Computed values

Compound, Symmetry, Case, Functional, Remark, Result
"initially bare Rh(111), after adsorbing 16.1 O per nm²", -, "reaction O(g) → O(surface), 0.75 nm² cell", rev-vdW-DF2//r²SCAN+rVV10, r2SCAN+rVV10 missed its lab check; r2SCAN+rVV10's magnetism here may be an artefact, average reaction energy from zero to this coverage -4.43 eV
H₃PO₄-aided breaking of the Si-Si bond by H2O under aqueous conditions in silicon modeled as the cluster SiF₃-SiH₃, -, "microsolvated by 3 extra waters, 1 mol/L etchant, associative route", ωB97M-V/C-PCM//B3LYP-D4, this method missed its lab check, activation free energy at 25 °C (largest rise from the reactants or any earlier minimum) 130.7 kJ mol⁻¹; lg(k/s⁻¹) per bond from Eyring theory at 25 °C and c(etchant) = 1 mol/L -10.1
otherwise clean Si(001)-2×1 at ε∥ = +1.5%, -, "reaction SiH2* → SiH* + H* (decomposition of an adsorbed fragment; the group's H moves to a surface Si atom that is two bonds from its site) bridging the two atoms of one dimer (Si and Si), periodic surface cell, 2.44 nm²", transition-state theory on r²SCAN+rVV10, this method missed its lab check on barriers; the path was followed in a higher electronic state, log10 of the rate constant in s⁻¹ at 400 °C 5.2; log10 of the rate constant in s⁻¹ at 600 °C 7.0; log10 of the rate constant in s⁻¹ at 800 °C 8.1; log10 of the rate constant in s⁻¹ at 1000 °C 8.9
NbN, P-6m2, "Y on Nb's site, rich limits set by the pure elements or spontaneous vacancies, ignoring other compounds", PBEsol on r²SCAN geometries, not checked against measurements, "Y impurity formation energy in the Nb-rich limit, referenced to bulk Y 1.20 eV; Y impurity formation energy in the N-rich limit, referenced to bulk Y -1.46 eV"
gaseous Ti(NMe2)3(SMe)⁻, -, "doublet, anion of: tris(dimethylamido)(methanethiolato)titanium", ωB97X-D3(BJ), -, Hirshfeld charge of the titanium atom 0.38 e; minimum Hirshfeld fragment charge q(NMe₂) of one dimethylamido ligand -0.34 e; highest Hirshfeld charge on an NMe2 ligand -0.32 e; Hirshfeld charge on the methanethiolato ligand -0.37 e; Hirshfeld spin population on the Ti atom 0.88; Hirshfeld spin population on each NMe2 ligand 0.02
the gas-phase dissociative electron attachment e⁻ + Y(NMe2)2(OH) → Y(NMe2)2⁻ + OH, -, -, ωB97M-V//ωB97X-D3(BJ), not checked against measurements, "E_th (thermochemical, 0 K) 4.68 eV"
Y at the Σ9 (221)[1-10] symmetric tilt grain boundary in bcc Mo, -, "substituting for Mo 2.3 Å from the boundary plane, one solute atom per 0.89 nm²", r2SCAN, this method missed its lab check, segregation energy relative to a substitutional site in bulk Mo (negative = favorable segregation) -0.94 eV
aluminium nitride, -, "Ge(Al)–V(Al) center, charge +1, spin 3/2, about Cs symmetry, nucleus: Al with 4 N at 1.87 to 1.88 Å, 1.88 Å from the atom with the most spin, mean of 2 alike", PBEsol on HSE06 geometries, "the sign means little, as η is near 1", quadrupole coupling constant C_Q(²⁷Al) -2.80 MHz
the gas-phase protolysis SiBr2(OH)2 + H2O → SiBr(OH)3 + HBr, -, -, ωB97X-D3(BJ), -, internuclear separation of the reacting Si–Br bond in the first reactant 2.20 Å; Si–Br Mayer bond order in the first reactant (reacting bond) 1.17; Si Hirshfeld charge (first reactant) 0.43 e; R_H–O (reacting bond in reactant 2) 0.96 Å; Mayer bond order (MBO) of the reactive H–O bond in the second reactant 1.00
amorphous InGaZnO4 (cooled at 270 K/ps), -, "H atom (neighbours Ga at 1.59 Å (which has 4 O), Ga at 1.74 Å (3 O); nearest O at 2.39 and 2.49 Å) at an O vacancy holding one H (charge 0; as H on metal; the missing O was bonded to 1 In and 2 Ga; nearest metals Ga at 1.7 Å, Ga at 1.7 Å, Zn at 2.9 Å, In at 3.4 Å and Zn at 3.5 Å)", LAK on r²SCAN geometries, not checked against measurements; a learned potential made the glass; this form is never the stable one in HSE06, ¹H isotropic hyperfine parameter a 2.4 MHz; ¹H hyperfine coupling tensor principal component (smallest in magnitude) 1.4 MHz; ¹H A-tensor principal value (middle by absolute value) 1.8 MHz; principal ¹H hyperfine coupling constant of greatest magnitude 4.0 MHz
transition state for the gas-phase ligand-exchange reaction ZrCl₄ + BBr₃ → ZrBrCl₃ + BBr₂Cl, -, "singlet PES, step 2/2", ωB97X-D3(BJ), -, absolute value of the imaginary frequency 32 cm⁻¹; d(Zr–Br) of the additional bond between the reactants 2.74 Å; Mayer bond order of the additional Zr–Br bond between the two reactants 0.56; Σq_Hirshfeld (atoms of reactant 1) -0.03 e
a-Si₄O₅N₂, -, "reaction Si-O + HCl → Si-Cl + H-O of one molecule with one Si-O bond, product state for one representative 1.64 Å bond, attacked Si coordinated to 3 O and 1 N, leaving O coordinated to 2 Si at 117° to that bond", r²SCAN+rVV10, a learned potential made the glass, q_Bader(attacked Si) 3.15 e; Bader charge on the leaving O atom -1.50 e; q_Bader(Cl of the molecule) -0.76 e; transferred-H Bader charge 0.67 e
"hydroxylated monoclinic ZrO₂(001) with 7.5×10¹⁴ bridging OH/cm², after adsorbing 3.7×10¹⁴ HF/cm²", -, "reaction HF(g) → HF(surface, split or whole), 1.07 nm^2 surface supercell", (RPA+rSE)@PBEsol//r²SCAN+rVV10, not checked against measurements; rSE may overbind here, average reaction energy from zero to this coverage -1.53 eV
gallium monoarsenide, -, "Si(As)–V(As) center, spin-polarized, total moment 1 μB at charge state +1 and 0 μB at charge state 0", HSE06, one charge is never the lowest (negative U); such values missed their lab check, "ΔE_rel at q = 0, initial geometry q = +1 0.66 eV"
4H-SiC, P63mc, "C on Si's site next to Cl on C's site, 4H polytype, charge 0, spin 1/2, on the hexagonal site of C and the quasi-cubic site of Si, about Cs symmetry, nucleus: C with 3 C at 1.60 to 1.61 Å, part of the defect, 4.25 Å from the atom with the most spin", HSE06, -, ¹³C isotropic hyperfine parameter a_iso 2.72 MHz; ¹³C anisotropic hyperfine parameter b (A∥ = a + 2b) 0.15 MHz; Voronoi spin population of the atom 0.000 electrons
reaction of HF with Ge(OH)₃–OGe(OH)₃ (model compound for GeO₂) that cleaves the Ge–O linkage in aqueous solution, -, "no further explicit waters, etchant at 1 mol/L, associative path", ωB97M-V/C-PCM//B3LYP-D4, this method missed its lab check; the change with temperature is unreliable, lg(k/s⁻¹) per bond from Eyring theory at 80 °C and c(etchant) = 1 mol/L 1.9
cubic intermetallic Al₂Ca, Fd-3m, "one excess Ca atom, in an Al site, the original Al pushed off it", RPBE + defect scattering theory, "not checked against measurements; less reliable, as a host atom has left its site", Δρ_0/c in the dilute limit 23.6 μΩ cm per at.%
amorphous indium zinc oxide with an atomic In:Zn ratio of 1:5, -, "O atom (bonded to 4 Zn; 3.21 Å from the defect) at interstitial H (charge +1; as a hydroxyl; nearest metals Zn at 2.2 Å, Zn at 2.3 Å, Zn at 2.4 Å, Zn at 2.5 Å and Zn at 2.6 Å)", r2SCAN, such values missed their lab check; a learned potential made the glass, electric quadrupole coupling constant C_Q of the O-17 nucleus 3.91 MHz; asymmetry η_Q of the quadrupole coupling tensor 0.30
(0001)-oriented hexagonal La₂O₃ with a hydroxylated surface (OH coverage: 10.0 nm⁻²), -, "band of the O-H stretch of weakly hydrogen-bonded OH bonded to three La (one mode per cell) at the reacting site after the step O-H* + SiMe3(NMe2) → O-SiMe3* + HNMe2, supercell cross-section 1.2 nm²", rev-vdW-DF2, not checked against measurements; one of several forms of this termination; the product may have lower forms, IR band intensity per simulation cell (electric field along the surface normal) 28 km/mol
Pca2₁ Hf₀.₅Zr₀.₅O₂ with Si on 6.25% and Ce on 6.25% of the cation sites, -, "cell and ions relaxed to zero stress, single Hf₁₄Zr₁₄Si₂Ce₂O₆₄ SQS cell", r²SCAN+rVV10, -, cell volume per cation 33.96 Å^3; mean anion polar displacement (fluorite reference) 0.234 Å
one In adatom at the triangular-microfaceted B step of the Ag(111) surface, -, -, transition-state theory on PBEsol with r²SCAN+rVV10's prefactor, "the same calculation in r2SCAN+rVV10 missed its lab check on barriers; only a scale, as the barrier is under 3 kT", adatom jump rate per path on the terrace at 25 °C 1.4e+11 s⁻¹; adatom jump rate per path on the terrace at 100 °C 2e+11 s⁻¹; adatom jump rate per path on the terrace at 250 °C 3.1e+11 s⁻¹; adatom jump rate per path on the terrace at 400 °C 4e+11 s⁻¹
interstitial H atom just below the stepped (10-15) surface of ruthenium, -, "weakest-bound H at 9.9 atoms/nm² (10/cell), most stable site at 2.15–4.3 Å depth, others still adsorbed", RPBE on rescaled rev-vdW-DF2 geometries, the same calculation in rev-vdW-DF2 missed its lab check on pure metals, relative energy (on-surface hydrogen taken as zero) 0.69 eV
cubic columbium carbide, Fm-3m, "Cd diffusing by the vacancy mechanism, occupying the Nb lattice site, associated with a missing Nb atom", PBEsol on r²SCAN geometries, not checked against measurements; the ideal crystal is unstable in this method; an upper bound; activation energies built on it missed their lab check, "E_m (3D) 3.28 eV; peak energy of the highest impurity–vacancy exchange step, measured from the most strongly bound impurity–vacancy pair 1.18 eV"
amorphous In-Ga-Zn-O (In:Ga:Zn = 1:3:2), -, "O atom (bonded to 2 Ga and 1 Zn; 3.41 Å from the defect) at an O vacancy with one H 3.9 Å away (charge -1; as H on metal; the missing O was bonded to 2 Ga and 1 Zn; the metals nearest to the vacant site are Zn at 1.2 Å, Ga at 1.8 Å, Ga at 2.2 Å, Zn at 3.1 Å and Zn at 3.6 Å)", r2SCAN, "not checked against measurements; a learned potential made the glass; metals trap two of the electrons, and in HSE06 such forms are almost never as stable as charge +1; includes a lasting rearrangement of the glass; without the cell's charged background, about 0.2 eV higher per unit of positive charge; with the core hole its sign may differ", "O 1s binding energy shift without final-state effects, relative to the O average in the defect-free film -0.34 eV; initial-state O 1s core-level shift (CLS) from the same atom's binding energy in the pristine structure 0.17 eV"